Formula, Symmetry, System, Method, EA [eV]
(110) monoclinic Tl₂TiCl₂Br₄ surface, C2/m, film 11.5 angstroms in thickness, vdW-DF2, 5.33
(110) monoclinic TlCu₃S₂ surface, C2/m, film 10.9 angstroms in thickness, r2SCAN, 3.75